r²SCAN run on Pr2Ti3O8Cl2(110) surface (#60) (remark: 4f levels left out) finished: ionization potential (IP) = 6.8 eV
r2SCAN+U run on Na2Ni7O14(01-1) surface (#2) finished: ionization potential (IP) = 4.4 eV
r2SCAN+rVV10 run on Sr5Mn5O13(110) surface (#83) finished: ionization potential (IP) = 3.3 eV
r²SCAN run on La5Mo2O12(11-2) surface (#12) finished: ionization potential (IP) = 3.6 eV
r²SCAN run on Sc2O2(TeO3) (P21/c), (100) surface finished: ionization potential (IP) = 6.1 eV
r²SCAN run on ilmenite-type ZnMnO3(0001) surface finished: ionization potential (IP) = 6.1 eV
r²SCAN run on InSb2S4I(10-1) surface (#12) finished: ionization potential (IP) = 5.8 eV
r²SCAN run on SrCaPb (Pnma), (100) surface finished: ionization potential (IP) = 2.4 eV
r²SCAN run on CaGa2O4 (Pna21), (110) surface finished: ionization potential (IP) = 6.1 eV
r²SCAN run on Sr3MgSi2O8 (tristrontium magnesium disilicate) (#15), (310) face finished: ionization potential (IP) = 6.0 eV
r²SCAN run on Ba3Hf2Se7(001) surface (#139) finished: ionization potential (IP) = 4.4 eV
r²SCAN run on BaAg2GeTe4 (I222), (010) surface finished: ionization potential (IP) = 5.0 eV
r2SCAN+U+rVV10 run on InMoO3(001) surface (#11) finished: ionization potential (IP) = 6.3 eV
r²SCAN run on NaCa3RuO6 (R-3c), (11-20) surface finished: ionization potential (IP) = 3.9 eV
r2SCAN+rVV10 run on Ca2Sn2As3P (C2), (101) surface finished: ionization potential (IP) = 5.0 eV
r²SCAN run on monoclinic indium vanadate(110) surface (#12) finished: ionization potential (IP) = 7.1 eV
r²SCAN run on Y2MnSbO7(010) surface (#74) finished: ionization potential (IP) = 4.2 eV
r2SCAN+rVV10 run on Li2SrI4 (Cmmm), (110) surface finished: ionization potential (IP) = 6.2 eV
r²SCAN run on layered perovskite K2MgF4(001) surface finished: ionization potential (IP) = 6.7 eV
r2SCAN+D4 run on rhombohedral Bi2Te3 (R-3m), (0001) surface finished: ionization potential (IP) = 5.6 eV; vs lab value: Bi2Te3 (R-3m): ionisation energy = 5.3 eV (photoemission threshold)
r²SCAN run on CdAlSbTe(010) surface (#31) finished: ionization potential (IP) = 5.0 eV
r2SCAN+rVV10 run on Ge5SeS4 (P21/c), (010) surface finished: ionization potential (IP) = 5.1 eV
r²SCAN run on Tm2S3 (thulium(III) sulfide) (#11), (30-1) face (remark: 4f levels left out) finished: ionization potential (IP) = 6.2 eV
r²SCAN run on CaYBiSe4 (Pnma), (001) surface finished: ionization potential (IP) = 5.8 eV
r2SCAN+U run on NiSeO3 (nickel selenite) (#62), (001) face finished: ionization potential (IP) = 6.6 eV
r²SCAN run on cubic perovskite lead titanate(100) surface finished: ionization potential (IP) = 5.6 eV; vs lab value: PbTiO3 (P4mm): ionisation energy = 6.9 eV (valence band maximum relative to vacuum)
r²SCAN run on LaTaON2 (lanthanum tantalum oxynitride) (#69), (110) face finished: ionization potential (IP) = 4.8 eV
r2SCAN+rVV10 run on CuMgO2(10-1) surface (#12) finished: ionization potential (IP) = 5.0 eV
r²SCAN run on CuNi9O10(120) surface (#2) finished: ionization potential (IP) = 4.2 eV
r²SCAN run on Ba3Mo2O9 (R-3c), (01-12) surface finished: ionization potential (IP) = 6.2 eV
r²SCAN run on In6WO12(0001) surface (#148) finished: ionization potential (IP) = 7.1 eV
r2SCAN+rVV10 run on Li2TlBi (Fm-3m), (111) surface finished: ionization potential (IP) = 3.6 eV